DFT results

DFT-HSE06 predicts that tetragonal ZnBeSi2N4 [I-4] has a magnetic moment of 0.00 μB/atom.

the study of adsorption in HSE06+D4 (starting from r2SCAN's structures) gives the (100) surface of murdochite-type Ni6MnO8 [Fm-3m] a HSE06-D4 adsorption energy of H2O of -0.67 eV.

r2SCAN+rVV10 gives tetragonal ordered AuGa0.5Al0.5Se2 [I-4] a mass density of 6.97 g/cm³, an energy above the lowest-energy combination of other phases of 112 meV per atom and an atomisation energy per atom of 3.59 eV atom⁻¹.

DFT-r2SCAN predicts that Cu16Fe7ScSn8Se32 [I-42m] (remark: the magnetic order is undecided) has a maximum atomic magnetic moment μ_max of 3.27 μ_B, a net magnetization of 0.03 T, a spin polarization ratio at the Fermi energy (absolute value) of 3 % and a min(E_non-FM) − EFM of -12 meV per magnetic atom.

DFT-r2SCAN predicts that tetragonal intermetallic Li2Sr3Sn5 [P4/mbm] has a K0 of 36 GPa.

DFT-r2SCAN predicts that ScMn4P2 [P42/mnm] has a K0 of 97 GPa.

derived from HSE06, and from the study of self-trapping (r2SCAN, with the carrier's self-interaction removed), with any spin-orbit correction gives akdalaite (Al5O7(OH)) a theoretical energy gap, corrected for any spin-orbit coupling, minus the depth of the self-trapped hole (STH) state measured from the VBM of 4.54 eV.

r2SCAN+rVV10 predicts that triclinic KOs2O6 (potassium osmium oxide) [P-1] has a G of 63 GPa and an E-modulus of 157 GPa.